{"compound": "NiFeCaSi2", "space_group": "I-4m2, no. 119", "method": "DFT-PBEsol", "ΔHf [eV atom⁻¹]": -0.6}